DFT results

Task: estimate the r2SCAN result for the (100) Y2O2Te surface (I4/mmm) (3.9 Å film).
Answer: electron affinity (EA) 3.07 eV

Q: What does HSE06+D3(BJ) give for the (110) InAs surface (10.9 Å film)?
A: The electron affinity (EA) is 4.07 eV.
Experimentally, it has an electron affinity of 4.9 eV (single crystal, (110) face, photoelectric threshold minus gap).

Q: What does PBE give for the (100) ordered Hf0.2Zr0.8O2 surface (I4/m) (8.0 Å film)?
A: The electron affinity (EA) is 3.36 eV.

Task: estimate the PBE0@PBE result for the (010) ordered In0.5Ga0.5N surface (Cm) (5.0 Å film).
Answer: electron affinity (EA) 4.19 eV

Task: estimate the HSE06@PBE result for a (0001) film of SiO2 (about 9 Å thick, with S for the outermost O).
Answer: electron affinity (EA) 3.74 eV

Q: What does HSE06+D4 give for the (11-20) surface of InGaAsBi (R3m) (6.6 Å film)?
A: The electron affinity (EA) is 4.21 eV.

Q: What does PBE+D3(BJ) give for the (110) ordered Mg0.75Zn0.25O surface (P4/mmm) (8.5 Å film)?
A: The electron affinity (EA) is 2.26 eV.

Task: estimate the HSE06@PBE result for the (001) monoclinic HfO2 surface (P2_1/c) (7.8 Å film).
Answer: electron affinity (EA) 2.36 eV
When HfO2 (phase not stated) is measured, the electron affinity is 2.5 eV.